Simulation summary

## V2CN in P-3m1, no. 164, +1% uniaxial strain along [0001]
CHGNet 0.3.0 (machine-learned potential) results
energy relative to the unstrained structure: 1.022 meV per atom
σ (uniaxial, tension positive): 3.786 GPa